Computed values

HSE06+D3 gives C12H8AgN5O3 in C2 (at 3 GPa) a lattice constant a of 26.46 angstrom, a unit-cell edge length b of 6.183 angstrom, a c-axis lattice parameter of 3.448 angstrom, a ρ of 2.242 g/cm³, a mean nearest-neighbour (NN) spacing of 1.190 angstrom and a shortest Ag–neighbor distance in the first coordination shell of 2.213 angstrom.

r2SCAN meta-GGA gives Sc3SbIn2F14 in Imm2 (at 15 GPa) a lattice constant a of 6.415 angstrom, a unit-cell edge length b of 7.960 angstrom, a c-axis lattice parameter of 10.29 angstrom, a ρ of 4.754 g/cm³, a mean nearest-neighbour (NN) spacing of 2.082 angstrom and a shortest F–neighbor distance in the first coordination shell of 1.942 angstrom.

DFT (PBEsol) gives Au2InBi2 in P21/m a lattice constant a of 5.809 angstrom, a unit-cell edge length b of 4.521 angstrom, a c-axis lattice parameter of 9.783 angstrom, a ρ of 11.98 g/cm³, a mean nearest-neighbour (NN) spacing of 2.820 angstrom and a β (conventional cell) of 90.58 degrees.

r²SCAN+D3(BJ) predicts that BiSbOS2 in P4/nmm has a lattice constant a of 3.893 angstrom, a c-axis lattice parameter of 13.64 angstrom, a ρ of 6.600 g/cm³ and a mean nearest-neighbour (NN) spacing of 2.443 angstrom.

DFT (PBEsol) predicts that Pb2Sn2S3Te in Cm has a lattice constant a of 14.01 angstrom, a unit-cell edge length b of 4.206 angstrom, a c-axis lattice parameter of 7.248 angstrom, a ρ of 6.896 g/cm³, a mean nearest-neighbour (NN) spacing of 2.853 angstrom and a β (conventional cell) of 99.16 degrees.

HSE06 hybrid DFT predicts that A-type yttrium oxide (-2% axial strain in the [11-20] direction) has a lattice constant a of 3.673 angstrom, a c-axis lattice parameter of 5.858 angstrom, a ρ of 5.585 g/cm³, a mean nearest-neighbour (NN) spacing of 2.252 angstrom, a shortest O–neighbor distance in the first coordination shell of 2.187 angstrom and a longest center-to-vertex distance in the O coordination polyhedron of 2.662 angstrom. Experimentally, unstrained Y2O3 (bixbyite, Ia-3) has a density of 5.06 g/cm³ (single crystal).

HSE06 hybrid DFT predicts that CaPb3Ge2O8 in C2 has a lattice constant a of 6.971 angstrom, a unit-cell edge length b of 9.843 angstrom, a c-axis lattice parameter of 6.964 angstrom, a ρ of 7.151 g/cm³, a mean nearest-neighbour (NN) spacing of 1.933 angstrom and a β (conventional cell) of 114.7 degrees.

r2SCAN meta-GGA predicts that Pt3Ge in I4/mcm (at 6 GPa) has a lattice constant a of 5.483 angstrom, a c-axis lattice parameter of 7.943 angstrom, a ρ of 18.30 g/cm³, a mean nearest-neighbour (NN) spacing of 2.550 angstrom, a shortest Ge–neighbor distance in the first coordination shell of 2.486 angstrom and a longest center-to-vertex distance in the Ge coordination polyhedron of 3.100 angstrom.